According to CCSD(T)//ωB97X-D3(BJ), the reaction FeBr(CO)3(g) + e⁻ → FeBr(CO)2⁻(g) + CO⁺(g) + e⁻ (remark: not checked against measurements; some of this molecule's thresholds have a large triples correction; a ground state's spin is unsure) has a 0 K thermochemical threshold energy of 12.76 eV.

At the transition-state theory with Eckart tunneling on ωB97M-V//ωB97X-D3(BJ) level, the gas-phase oxidative addition MoHCp(CO)2 + SiH2Cl2 → MoH(SiH2Cl)CpCl(CO)2 (remark: this method missed its lab check on rates; overstated, as the saddle lies below the reactants; may be far slower at low pressure) shows a log10 of the per-collision reaction probability at 100 °C in the high-pressure limit of -0.2, a log10 of the per-collision reaction probability at 200 °C in the high-pressure limit of -1.2, a log10 of the per-collision reaction probability at 300 °C in the high-pressure limit of -2.1 and a log10 of the per-collision reaction probability at 400 °C in the high-pressure limit of -2.7.

According to DFT (r2SCAN), wurtzite AlN with Mg on 25% of the cation sites and W on 8.33% of the cation sites (stress-free, one quasi-random Al32Mg12W4N48 cell, lowest unconstrained path found for polarization reversal in 48 formula units) (remark: not checked against measurements) has a ferroelectric switching energy barrier of 79.3 meV per formula unit.

At the DFT (r2SCAN) level, an O atom (neighbours Ga at 1.94 Å (which has 3 O), Ga at 1.94 Å (5 O), In at 2.12 Å (6 O); 3.54 Å from the defect) at an O vacancy (charge 0; the missing O was bonded to 3 Ga; nearest metals Ga at 1.9 Å, Ga at 2.2 Å, Ga at 2.4 Å, Ga at 2.6 Å and Ga at 3.9 Å) in indium gallium oxide (amorphous, 1 In per 5 Ga) (remark: such values missed their lab check; a learned potential made the glass) shows a ¹⁷O NMR quadrupolar coupling parameter C_Q of 3.26 MHz and a η_Q of 0.61.

According to PBEsol ΔSCF on HSE06 geometries, an O atom (bonded to 3 Al at 1.73 to 1.86 Å; 2.4 Å from the defect's centre; 3.4 Å into the amorphous Al2O3 from the interface at the N face (000-1) of GaN) at interstitial H (charge -1; 5.2 Å into the amorphous Al2O3 from the interface at the Ga face (0001) of GaN) in a stack of Al2O3 on GaN(0001) (remark: atoms' shifts narrowly missed their lab check; one small model of the interface; the glass has partly ordered; atoms move off their sites) has a defect-induced shift in the O 1s binding energy of the same atom of -0.90 eV, an O 1s chemical shift due to initial-state effects, relative to the same atom in the defect-free system of -1.20 eV and a screening part of the defect-induced O 1s core-level shift (same atom, with vs. without the defect) of 0.30 eV.

According to DFT (r2SCAN), an O atom (bonded to 3 Ga and 1 Zn; 2.73 Å from the defect) at interstitial H (charge -1; as H on metal; nearest metals Ga at 1.7 Å, Ga at 1.9 Å, Ga at 2.7 Å, Ga at 3.3 Å and Ga at 3.4 Å) in gallium zinc oxide (amorphous, 5 Ga per 1 Zn) (remark: not checked against measurements; a learned potential made the glass; usually not the lowest form at this charge; without the cell's charged background, about 0.2 eV higher per unit of positive charge; with the core hole its sign may differ) has an O 1s binding energy shift in the initial-state approximation, relative to the O mean in the pristine film of 0.01 eV and an initial-state contribution to the O 1s binding energy shift, referenced to the same atom with no defect present of -0.06 eV.

According to DFT (r2SCAN), an ordered alloy formed by replacing 1 out of every 8 Ti atoms with Mo in titanium nitride [Fm-3m] (neutral Ti7MoN8 cell of symmetry Fm-3m, in tension along [100], other stresses relaxed) has a transverse strain ε_⊥ orthogonal to [010] and the load under an applied tensile strain of 1% of -0.2 %, a transverse strain ε_⊥ orthogonal to [010] and the load under an applied tensile strain of 2.5% of -0.4 %, a transverse strain ε_⊥ orthogonal to [010] and the load under an applied tensile strain of 5% of -0.8 %, a transverse strain ε_⊥ orthogonal to [010] and the load under an applied tensile strain of 7.5% of -1.1 %, a transverse strain ε_⊥ orthogonal to [010] and the load under an applied tensile strain of 10% of -1.5 % and a transverse strain ε_⊥ orthogonal to [010] and the load under an applied tensile strain of 12.5% of -1.8 %.

At the r2SCAN on HSE06 geometries level, Zn at the Al position (Zn(Al)) in aluminum nitride (charge 0, spin 1/2, about C3v symmetry, nucleus: N with 4 Al at 1.89 to 1.90 Å, 2.92 Å from the atom with the most spin, mean of 3 alike) (remark: in a test radical the isotropic part was over 25% off the all-electron value) shows an isotropic part of the nitrogen-14 hyperfine tensor of 3.44 MHz and a nitrogen-14 anisotropic hyperfine parameter (A∥ − a)/2 of 2.57 MHz.

According to PBEsol at r2SCAN's lattice, the O vacancy next to H at an interstitial site (V(O)–H(i)) in tetragonal germanium dioxide (charge +1, C2v symmetry, local vibrational mode: the highest of 3) (remark: the H fills the vacancy) has a harmonic vibrational wavenumber of 1261 cm-1.

According to rev-vdW-DF2, Zn_Cu in Cu(100) (site depth 1.8 Å) has a height of Zn relative to the top atomic plane of the clean surface of -1.71 Å, a deviation of the zinc atom from the regular lattice position of 0.04 Å, a nearest-neighbor Zn–Cu distance of 2.54 Å, a q_Bader(Zn) of 0.24 e and a maximum host-atom displacement of 0.07 Å.

According to LAK on r2SCAN geometries, an O atom (bonded to 3 In at 2.00 to 2.22 Å) in indium gallium oxide (amorphous, 3 In per 1 Ga) (no defects, quench #5) (remark: such values missed their lab check; a learned potential made the glass) has a ¹⁷O NMR quadrupolar coupling parameter C_Q of 4.62 MHz.

According to HSE06 on r2SCAN geometries, the metal with the most spin at an O vacancy holding one H (charge 0; with one electron trapped on metals) in amorphous InGaZnO_x (In/Ga/Zn molar ratio 1/4/1) (remark: not checked against measurements; a learned potential made the glass; this method's Ga and In couplings were 30 to 70% too small in two measured radicals; the isotropic part lacks core polarization; such forms are almost never the stable ones; some sites may ionize in a larger cell; some sites have a separate and much higher structure than the next lower charge's) has a mean signed A_iso of ⁶⁹Ga over 17 sites where that is Ga of 2511 MHz, a minimum Fermi contact coupling A_iso of ⁶⁹Ga over the 17 sites where that is Ga of 1143 MHz, a most positive signed A_iso of ⁶⁹Ga among 17 sites where that is Ga of 4409 MHz, a 1σ scatter of the gallium-69 isotropic hyperfine interaction over 17 sites where that metal is Ga of 914 MHz, an isotropic ⁶⁹Ga hyperfine coupling (mean over the 10 sites where it's bonded to 3 O) of 2471 MHz and an isotropic ⁶⁹Ga hyperfine coupling (mean over the 3 sites where it's bonded to 3 O and 1 H) of 2373 MHz.

According to HISS, Cr at the Ga position (Cr(Ga)) in CuAu-I ordered InGaAs2 [P-4m2] (μ_tot(q = 0) = 3 μB, μ_tot(q = -1) = 4 μB) has a configuration coordinate displacement ΔQ for the 0/-1 transition of 2.72 amu^½ Å and a peak atomic displacement for the 0/-1 charge-state pair of 0.12 Å.

At the DFT (r2SCAN) level, substitutional Zn on the Ga site at the Ga-core 30° Shockley partial in cubic gallium phosphide [F-43m] (Burgers vector 1/6⟨112⟩, line along ⟨110⟩, glide plane (111), core structure: glide set, with its core atoms paired along the line, one defect per 15.4 Å of line) (remark: this method missed its lab check in Si; includes the potential of a charged line, which depends on the cell) shows a defect–dislocation interaction energy, attraction counted as positive, Fermi energy 0.42 eV above the valence band edge of 0.95 eV and a defect–dislocation interaction energy, attraction counted as positive, Fermi energy 1.47 eV above the valence band edge of -0.01 eV.

According to r2SCAN ΔSCF on HSE06 geometries, an O atom (bonded to 1 Al at 1.75 Å and 2 Hf at 2.01 to 2.56 Å; 3.1 Å from the defect's centre; 1.3 Å into the amorphous Al2O3 from the interface) at an O vacancy (charge 0; 0.5 Å into the amorphous Al2O3 from the interface) in a stack of amorphous HfO2 on amorphous Al2O3 (remark: atoms' shifts narrowly missed their lab check; one small model of the interface) has an O 1s chemical shift from the average binding energy in the bulk-like region of the amorphous Al2O3 in the absence of the defect of -0.75 eV.

At the optB88-vdW//rev-vdW-DF2 level, CO on the Al/Co-terminated (110) surface of CoAl at an initial AlCl coverage of 6.6 nm⁻² (lateral cell area: 0.91 nm²) (remark: the same calculation in rev-vdW-DF2 missed its lab check on clean surfaces) shows an adsorption energy (negative values indicate binding) of -2.14 eV and a ΔE_ads relative to the clean surface (positive = weaker adsorption) of 0.09 eV.

At the DFT (r2SCAN) level, an O atom (bonded to 4 In; 3.42 Å from the defect) at interstitial H (charge -1; as H on metal; nearest metals In at 1.8 Å, In at 2.1 Å, In at 2.8 Å, In at 3.1 Å and In at 3.2 Å) in indium zinc oxide (amorphous, 5 In per 1 Zn) (remark: not checked against measurements; a learned potential made the glass; usually not the lowest form at this charge; without the cell's charged background, about 0.2 eV higher per unit of positive charge; with the core hole its sign may differ) shows an O 1s binding energy shift in the initial-state approximation, relative to the O mean in the pristine film of -0.24 eV and an initial-state contribution to the O 1s binding energy shift, referenced to the same atom with no defect present of -0.02 eV.

At the HSE06 ΔSCF on r2SCAN+rVV10 geometries level, a C atom (in C3H9OSi; bonded to 3 H and Si; C-Si 1.86 Å; one of 2 alike) of reacted SiMe3(OH) (split into C3H9OSi (on Hf) and H (on O)) on bare (-111) surface of monoclinic HfO2 (adsorption density 0.76 nm⁻²) (remark: its lab check passed, but had no case like this; other products may be lower) shows a C 1s binding energy (referenced to the vacuum level of the adsorbate-free surface, calibrated to one measured line) of 288.94 eV.

According to PW6B95-D3(BJ)//ωB97X-D3(BJ), the pre-reaction complex of the gas-phase protolysis Ga(CH3)3 + (CH3)3CNH2 → Ga((CH3)3CNH)(CH3)2 + CH4 (spin singlet) (remark: not checked against measurements) has a ΔH(298 K) relative to separated reactants of -76.1 kJ mol⁻¹.

At the HSE06 on r2SCAN geometries level, an In atom (bonded to 5 O; 3.78 Å from the defect) at an O vacancy holding two H (charge +2; as one H on metal and a hydroxyl; the missing O was bonded to 2 In, 1 Ga and 1 Zn; nearest metals Zn at 1.8 Å, Ga at 1.9 Å, In at 2.8 Å, In at 2.8 Å and In at 3.2 Å) in amorphous In-Ga-Zn oxide (In:Ga:Zn = 3:2:1) (remark: such values missed their lab check, which had only other elements; a learned potential made the glass) shows a ¹¹⁵In NMR quadrupolar coupling parameter C_Q of 287 MHz.

At the DFT (r2SCAN) level, an O atom (bonded to 3 Ga; 2.31 Å from the defect) at an O vacancy holding two H (charge 0; as two H on metals; the missing O was bonded to 2 Ga; nearest metals Ga at 1.7 Å, Ga at 1.9 Å, Ga at 2.6 Å, In at 3.4 Å and In at 3.5 Å) in indium gallium oxide (amorphous, 1 In per 2 Ga) (remark: such values missed their lab check; a learned potential made the glass; includes a lasting rearrangement of the glass) shows a ¹⁷O NMR quadrupolar coupling parameter C_Q of 4.67 MHz and a η_Q of 0.42.

According to HSE06-D3(BJ)//r2SCAN+rVV10, the etch step CF3I(g) → CF3 (on 1 O and 2 Sr) + I (on 2 Sr), with the surface's Ti-O, Sr-O and Sr-O parted (CF3I breaking its C-I bond) on clean SrO-terminated (001) surface of tetragonal SrTiO3 (A = 1.21 nm² per surface cell) (remark: not checked against measurements) has an activation energy E_a, referenced to the adsorbed state of 2.01 eV, a saddle-point energy relative to the separated reactants of 0.93 eV and a reverse reaction barrier of 4.88 eV.

According to LC-ωPBE-D3(BJ)/SMD//B3LYP-D4, H2SO4-assisted hydrolysis of the Si–N bond in the silicon nitride cluster model SiF3-NHSiH3 in aqueous solution (explicit solvation by 3 extra waters, 1 molar etchant in preassociated form, associative channel) (remark: this method missed its lab check; rough, as its top isn't a saddle; ωB97M-V's Si-N barriers are far below those from measured etch rates) has an activation free energy at 25 °C (largest rise from the reactants or any earlier minimum, on or off the pathway) of 51.7 kJ mol⁻¹.

According to PBEsol ΔSCF on HSE06 geometries, a Si atom (bonded to 4 Si at 2.35 to 2.37 Å; 5.6 Å from the defect's centre; 8.6 Å into the Si from the other interface) at interstitial H (charge -1; 7.4 Å into the Si from the interface) in a stack of (001)Si/Al2O3 structure (remark: atoms' shifts narrowly missed their lab check; one small model of the interface; the frozen core made Si's shifts 12% too large in test molecules) has a defect-induced shift in the Si 2p binding energy of the same atom of -0.29 eV, a Si 2p chemical shift due to initial-state effects, relative to the same atom in the defect-free system of -0.26 eV and a screening part of the defect-induced Si 2p core-level shift (same atom, with vs. without the defect) of -0.03 eV.

At the r2SCAN+rVV10 level, the etch step *OH + *OH → *O + H2O(g) (H2O forming from OH and a neighbouring OH; once the site has reacted with 2 HCl) on clean β-Ga2O3(010) surface (1.37 nm² slab model) (remark: not checked against measurements; the initial surface may have a lower form; the surface is metastable, as it has a lower form) shows a reaction energy to separated products of 2.50 eV and a reaction energy to the adsorbed final state, before desorption of 1.05 eV.

At the PBEsol ΔSCF on r2SCAN+rVV10 geometries level, a C atom (in a molecule with no bond to the surface; bonded to 2 H, C and Si) of intact adsorbed Si(nPr)(OMe)3 on α-cristobalite SiO2(101) with 4.9 single silanols per nm² (coverage 0.61 per nm²) (remark: not checked against measurements) shows a core-level C 1s binding-energy shift (relative to C bonded to 2 H, C and Si in gaseous Si(nPr)(OMe)3) of 0.73 eV.

At the r2SCAN on r2SCAN+rVV10 geometries level, an O atom (bonded to Mo) of intact adsorbed MoO2Cl2 on bare wurtzite ZnO(10-10) (coverage 0.75 per nm²) (remark: partly dissociated, with a bond stretched by over 18%; at best metastable, as a reacted form is lower; less sure, as electrons probably drifted into a level that the hole pulls down) shows a Bader charge of O with the core hole (hole charge included) of -0.49 e and a change in adsorbate Bader electron population from the ground state to the core-hole state (overestimates electron transfer) of 0.38.

At the HSE06-D3(BJ)//r2SCAN+rVV10 level, the reaction O-H* + ZrCp(NMe2)3 → O-Zr(C5H5)(NMe2)2* + HNMe2 (first ligand exchange) on hydroxylated α-Al2O3(0001), with 5.1 terminal OH and 5.1 bridging OH per nm² (1.37 nm² cell) (remark: not checked against measurements) shows an E_ads before reaction (negative = bound) of -1.71 eV and an energy of the separated products relative to the separated reactants, at the best site found of -1.96 eV.

At the r2SCAN with HSE06 band edges level, interstitial Ru in rutile MgF2 [P42/mnm] (in the growth that favours it most, with chemical potentials relative to the elements of 0 eV for Ru) (remark: a lower state may be missing; not checked against measurements) shows a formation energy (charge +1, Fermi level at VBM) of 1.96 eV, a formation energy (charge 0, Fermi level at VBM) of 8.70 eV, a formation energy (charge -1, Fermi level at VBM) of 16.98 eV and a formation energy (charge -2, Fermi level at VBM) of 25.82 eV.

At the LAK on r2SCAN geometries level, an In atom (bonded to 6 O at 2.09 to 2.47 Å) in amorphous In-Zn oxide (In:Zn = 1:3) (defect-free, quenched sample 7) (remark: such values missed their lab check, which had only other elements; a learned potential made the glass; the sign means little, as η is near 1) shows a ¹¹⁵In NMR quadrupolar coupling parameter C_Q of -203 MHz.

At the TASK level, Si on C's site near the interface of Al2O3 on 4H-SiC(0001) (5.8 Å into the 4H-SiC from interface 2, the C face, (000-1), of 4H-SiC against Al2O3, at a site bonded to 4 Si) (remark: one site in one model; the same calculation in HSE06 missed its lab check) shows a spacing of the (q/q−1) and (q+1/q) charge transition levels, U_eff = ε(q/q−1) − ε(q+1/q), at q = +1 of 0.50 eV.

According to ωB97X-D3(BJ), the precursor complex for the gas-phase SiH2I2 + GeH2 → GeH3SiHI2 insertion (spin singlet) has a ΔS with respect to the free reactants at 298 K and 1 bar of -139.7 J/(mol K), an additional inter-reactant I–Ge bond distance of 2.82 Å, a Mayer bond order (MBO) of the additional I–Ge bond linking the reactants of 0.47 and a sum of Hirshfeld charges on the atoms of the first reactant of 0.18 e.